Calculated properties

As1 Nb1 P1 Ta1 (space group No. 44), (010) surface, 8.5 Å film
functional: DFT-PBEsol
workfunction: 4.68 eV

B1 Ta1 (space group No. 225), (001) surface, 11.5 Å film
functional: PBE+SOC
workfunction: 4.90 eV
lab value: B1 Ta1 (Cmcm): work function = 2.9 eV

RuNiSi2 (space group P21), (100) surface, 9.1 Å film
functional: DFT-HSE06
workfunction: 4.36 eV

Hf1 Si2 Zr1 (space group No. 11), (010) surface, 7.6 Å film
functional: RPBE
workfunction: 3.46 eV

Ru2 Sc1 Si2 Ta1 (space group No. 31), (100) surface, 6.0 Å film
functional: r2SCAN+rVV10
workfunction: 4.48 eV

face-centered cubic Rh, (001) surface, 15.2 Å film
functional: DFT-PBE
workfunction: 5.09 eV
lab value: Rh (fcc, Fm-3m): work function = 4.68 eV (thermal work function)

CrMo3C2N2 (space group P-6m2), (11-20) surface, 5.6 Å film
functional: DFT-r2SCAN
remark: doubtful
workfunction: 4.10 eV

Al1 Cd1 (space group No. 166), (10-10) surface, 6.0 Å film
functional: PBEsol+D3(BJ)
workfunction: 4.29 eV

Al1 Ga1 Ti2 (space group No. 47), (110) surface, 6.9 Å film
functional: DFT-PBE
workfunction: 4.06 eV

Hf1 N2 Ti1 (space group No. 12), (010) surface, 4.6 Å film
functional: DFT (LDA)
workfunction: 3.75 eV

Al2 Cu1, (100)-oriented slab, about 13 Å thick, with Ir for the outermost Cu
functional: DFT-PBEsol
remark: doubtful
workfunction: 4.46 eV

Ir6 Ru1 (space group No. 12), (100) surface, 4.2 Å film
functional: DFT-PBE
workfunction: 5.03 eV

W (space group No. 229), (111) surface, 10.9 Å film
functional: DFT-PBE
workfunction: 4.10 eV
lab value: work function = 4.39 eV (single crystal, (111) face, Nichols data set)

NiAs2 (space group Fm-3m), (111) surface, 16.7 Å film
functional: PW91
workfunction: 4.80 eV

PtAs2 (space group C2/m), (001) surface, 5.5 Å film
functional: optB88-vdW
workfunction: 4.55 eV

Al3 Cu1 (space group No. 221), (111) surface, 4.5 Å film
functional: DFT-r2SCAN
workfunction: 4.32 eV

Br1 Fe1 I1, two-dimensional crystal
functional: DFT-PBEsol
remark: doubtful
workfunction: 4.75 eV

Hf3 Se4 Te4 Zr1, two-dimensional crystal
functional: DFT-PBEsol
remark: doubtful
workfunction: 4.89 eV

Au1 Li1 Sn1, (10-10)-oriented slab, about 8 Å thick, with Sb for the outermost Sn
functional: DFT-PBEsol
remark: doubtful
workfunction: 4.32 eV

ReSTe (space group F-43m), (001) surface, 15.0 Å film
functional: DFT-PBEsol
workfunction: 4.76 eV

rock-salt ScBi, (001) surface, 5.9 Å film
functional: MS2
remark: doubtful
workfunction: 4.14 eV

L10 TiGa (space group No. 123), (110) surface, 21.6 Å film
functional: DFT-PBEsol
workfunction: 4.09 eV

C2 Si1 Ta1 (space group No. 186), (10-10) surface, 13.9 Å film
functional: DFT-PBEsol
workfunction: 4.80 eV

Mo1 Si4 W1 (space group No. 11), (010) surface, 4.6 Å film
functional: DFT-PBE
workfunction: 4.41 eV